amorphous TiO2 film surface with an areal OH density of 4.1/nm², reaction O-H* + Ru(EtCp)(NC4H4) → O-Ru(EtCp)* + pyrrole (Ru(EtCp)(NC4H4) = (ethylcyclopentadienyl)(pyrrolyl)ruthenium), 1.46 nm² supercell, gas pressure 10 Pa
functional: transition-state theory on optB88-vdW//r²SCAN+rVV10
remark: r2SCAN+rVV10 missed its lab check on sticking probabilities; one patch of a glass that a learned potential made; with estimated vibrations
log10(net TOF / s⁻¹) at 150 °C, without competing reactions: 2.3
log10(net TOF / s⁻¹) at 250 °C, without competing reactions: 4.0
log10(net TOF / s⁻¹) at 350 °C, without competing reactions: 4.1
log10(net TOF / s⁻¹) at 450 °C, without competing reactions: 3.9

Si0.5Ge0.5(100)-(2×1), with one H on each dimer atom, reaction SiH4 → SiH3* + H* (opening one of the surface's Si-Ge bonds), 1.22 nm² cell, gas at 10 Pa
functional: transition-state theory on optB88-vdW//r²SCAN+rVV10
remark: r2SCAN+rVV10 missed its lab check on sticking probabilities; one random arrangement of the alloy; with estimated vibrations
log10(net TOF / s⁻¹) at 150 °C, without competing reactions: -17.6
log10(net TOF / s⁻¹) at 250 °C, without competing reactions: -13.7
log10(net TOF / s⁻¹) at 350 °C, without competing reactions: -11.0
log10(net TOF / s⁻¹) at 450 °C, without competing reactions: -9.4

bare ruthenium(0001), reaction OctPO3H2 → C8H18O3P* + H* (by C-H scission; OctPO3H2 = octylphosphonic acid), 1.57 nm² supercell, gas pressure 10 Pa
functional: transition-state theory on r²SCAN+rVV10
remark: this method missed its lab check on sticking probabilities; assumes that the H is carried off; crowded by its periodic images; with estimated vibrations
log10(net TOF / s⁻¹) at 150 °C, without competing reactions: 4.3
log10(net TOF / s⁻¹) at 250 °C, without competing reactions: 4.2
log10(net TOF / s⁻¹) at 350 °C, without competing reactions: 4.2
log10(net TOF / s⁻¹) at 450 °C, without competing reactions: 4.1

amorphous Al2O3 with 7.2 OH per nm², reaction O-H* + TiCl4 → O-TiCl3* + HCl, 1.11 nm² cell, gas at 10 Pa
functional: transition-state theory on rev-vdW-DF2//r²SCAN+rVV10
remark: this method missed its lab check on sticking probabilities; one patch of a glass that a learned potential made; other bonds change too; the slab has a lower form; with estimated vibrations
log10(net TOF / s⁻¹) at 150 °C, without competing reactions: 4.3
log10(net TOF / s⁻¹) at 250 °C, without competing reactions: 4.1
log10(net TOF / s⁻¹) at 350 °C, without competing reactions: 3.5
log10(net TOF / s⁻¹) at 450 °C, without competing reactions: 2.9

amorphous SiO2 with 4.1 OH per nm², reaction [C2H3O2]* + Ru(EtCp)2 → EtCp* + [C2H3O2]Ru(EtCp) (Ru(EtCp)2 = bis(ethylcyclopentadienyl)ruthenium) at a full inhibitor layer of acetic acid (bound by AcOH + OH* → C2H3O2* + H2O; 3.4 per nm²), 1.45 nm² cell, gas at 10 Pa
functional: transition-state theory on ωB97M-V//r²SCAN+rVV10
remark: not checked against measurements; from a constrained structure, not a true saddle; one patch of a glass that a learned potential made; the slab has a lower form; with estimated vibrations
log10(net TOF / s⁻¹) at 150 °C, without competing reactions: -34.4
log10(net TOF / s⁻¹) at 250 °C, without competing reactions: -28.4
log10(net TOF / s⁻¹) at 350 °C, without competing reactions: -24.4

amorphous HfO2 with 6.7 OH per nm², reaction O-H* + HfCl4 → O-HfCl3* + HCl at a full inhibitor layer of ethanol (bound by EtOH + OH* → C2H5O* + H2O; 5.9 per nm²), less one molecule per cell,, 1.19 nm² cell, gas at 10 Pa
functional: transition-state theory on ωB97M-V//r²SCAN+rVV10
remark: not checked against measurements; one patch of a glass that a learned potential made; with estimated vibrations
log10(net TOF / s⁻¹) at 150 °C, without competing reactions: -4.9
log10(net TOF / s⁻¹) at 250 °C, without competing reactions: -4.2
log10(net TOF / s⁻¹) at 350 °C, without competing reactions: -3.7

bare tungsten(110), reaction [C2H5O]* + Hf(NEtMe)4 → NEtMe* + [C2H5O]Hf(NEtMe)3 (Hf(NEtMe)4 = tetrakis(ethylmethylamido)hafnium) at a full inhibitor layer of ethanol (bound by EtOH → C2H5O* + ½ H2; 6.7 per nm²), less one molecule per cell,, 1.48 nm² supercell, gas pressure 10 Pa
functional: transition-state theory on optB88-vdW//r²SCAN+rVV10
remark: not checked against measurements; an inhibitor lifts off the surface, over an unknown barrier; from a constrained structure, not a true saddle; the final products' energy is unknown; the reference layer relaxed to a lower form; with estimated vibrations
log10(net TOF / s⁻¹) at 150 °C, without competing reactions: -34.5
log10(net TOF / s⁻¹) at 250 °C, without competing reactions: -29.3
log10(net TOF / s⁻¹) at 350 °C, without competing reactions: -25.8

OH-covered Cu2O(100) (5.6 bridging OH per nm²), a model for native Cu oxide, reaction [C4H9O3P]H* + Ru(EtCp)2 → [C4H9O3P]Ru(EtCp)* + EtCpH (Ru(EtCp)2 = bis(ethylcyclopentadienyl)ruthenium) at a full inhibitor layer of butylphosphonic acid (bound by BuPO3H2 + OH* → PC4H10O3* + H2O; 5.6 per nm²), less one molecule per cell,, 1.43 nm² supercell, gas pressure 10 Pa
functional: transition-state theory on optB88-vdW//r²SCAN+rVV10
remark: not checked against measurements; from a constrained structure, not a true saddle; the final products' energy is unknown; the reference layer relaxed to a lower form; with estimated vibrations
log10(net TOF / s⁻¹) at 150 °C, without competing reactions: -50.6
log10(net TOF / s⁻¹) at 250 °C, without competing reactions: -41.0
log10(net TOF / s⁻¹) at 350 °C, without competing reactions: -34.5

Si(100)-(2×1):H with one H per dimer atom, reaction Si-H* + TiI4 → Si-TiI3* + HI, 1.18 nm² supercell, gas pressure 10 Pa
functional: transition-state theory on optB88-vdW//r²SCAN+rVV10
remark: r2SCAN+rVV10 missed its lab check on sticking probabilities; with estimated vibrations
log10(net TOF / s⁻¹) at 150 °C, without competing reactions: -14.6
log10(net TOF / s⁻¹) at 250 °C, without competing reactions: -12.0
log10(net TOF / s⁻¹) at 350 °C, without competing reactions: -10.3
log10(net TOF / s⁻¹) at 450 °C, without competing reactions: -9.0

bare Mo(110), reaction [C4H9S]* + AlEt3 → Et* + [C4H9S]AlEt2 (AlEt3 = triethylaluminium) at a full inhibitor layer of butanethiol (bound by BuSH → C4H9S* + ½ H2; 5.9 per nm²), 1.54 nm² cell, gas at 10 Pa
functional: transition-state theory on rev-vdW-DF2//r²SCAN+rVV10
remark: not checked against measurements; from a constrained structure, not a true saddle; the final products' energy is unknown; with estimated vibrations
log10(net TOF / s⁻¹) at 150 °C, without competing reactions: -43.8
log10(net TOF / s⁻¹) at 250 °C, without competing reactions: -36.0
log10(net TOF / s⁻¹) at 350 °C, without competing reactions: -30.6

amorphous Si3N4 with 4.3 F and 4.3 NH per nm², reaction F* + HfCl4 → Cl* + HfFCl3, 1.16 nm² cell, gas at 10 Pa
functional: transition-state theory on optB88-vdW//r²SCAN+rVV10
remark: r2SCAN+rVV10 missed its lab check on sticking probabilities; its edge-sharing tetrahedra may be unusually reactive; one patch of a glass that a learned potential made; the slab has a lower form
log10(net TOF / s⁻¹) at 150 °C, without competing reactions: -3.5
log10(net TOF / s⁻¹) at 250 °C, without competing reactions: -3.0
log10(net TOF / s⁻¹) at 350 °C, without competing reactions: -2.6
log10(net TOF / s⁻¹) at 450 °C, without competing reactions: -2.4

amorphous MoO3 with 4.1 OH/nm² (model of the native oxide on Mo), reaction O-H* + Ru(tmm)(CO)3 → O-Ru(CO)3(tmm·H)* (Ru(tmm)(CO)3 = tricarbonyl(trimethylenemethane)ruthenium), 1.46 nm² supercell, gas pressure 10 Pa
functional: transition-state theory on r²SCAN+rVV10
remark: this method missed its lab check on sticking probabilities; one patch of a glass that a learned potential made; the product can fall back, so it assumes a further step that takes 1 s
log10(net TOF / s⁻¹) at 150 °C, without competing reactions: -1.0
log10(net TOF / s⁻¹) at 250 °C, without competing reactions: -1.6
log10(net TOF / s⁻¹) at 350 °C, without competing reactions: -3.5
log10(net TOF / s⁻¹) at 450 °C, without competing reactions: -4.8